DFT results

## Ag2HgSnTeS3 [Cm], electron transport
HSE06+SOC results
maximum power factor divided by relaxation time at room temperature: 1.3 ×10¹⁰ W/(m K² s)
maximum power factor divided by relaxation time at 600 K: 3.7 ×10¹⁰ W/(m K² s)
maximum power factor divided by relaxation time at 900 K: 7.3 ×10¹⁰ W/(m K² s)

## Ba4AgCuO6 [Cmcm]
DFT (r2SCAN) results
remark: without LO-TO splitting
highest-frequency Γ mode without LO–TO splitting: 598 cm^-1

## Sr2NbWN5 [Cmc21]
DFT (r2SCAN) results
mean longitudinal optical phonon energy: 52 meV

## LaAg2BiO2Se2 [P4mm]
HSE06+SOC results
thermoelectric power of the undoped crystal parallel to the a axis at 600 K: -452 uV/K
thermoelectric power of the undoped crystal parallel to the a axis at 900 K: -328 uV/K
Seebeck coefficient Sc of the undoped material at 600 K: -688 uV/K
Seebeck coefficient Sc of the undoped material at 900 K: -448 uV/K